Ca₆Al₇ (R3̄m, #166) was studied in r²SCAN, where its average net Bader charge per Ca atom equals 1.01 e and its average net Bader charge per Al atom equals -0.87 e.
Within r²SCAN, CaPtGa₂Al (Imm2, #44) is found to have a real part of the dielectric function at 633 nm of -12 and an imaginary permittivity ε″ at 633 nm of 22.
Within r²SCAN, Hf₆FeZn₅ (Immm, #71) is found to have a mean Bader atomic volume of hafnium of 16.1 Å³, a mean Bader atomic volume of iron of 19.1 Å³ and a mean Bader atomic volume of zinc of 18.6 Å³.
Y3Rh2Ir (P-3m1) was studied in r²SCAN, where its elastic modulus c11 equals 178 GPa, its elastic modulus c12 equals 101 GPa, its elastic modulus c13 equals 94.8 GPa, its elastic modulus c33 equals 182 GPa, its elastic modulus c44 equals 34.0 GPa and its elastic modulus c14 equals -6.8 GPa.